According to r²SCAN, the (0001) surface of Hf4C3 in R-3m has a surface energy per unit area of 1.92 J/m².
According to DD-RSH-CAM with spin-orbit coupling, AgCdGaTe3 in C2221 has a theoretical bandgap energy of 1.37 eV.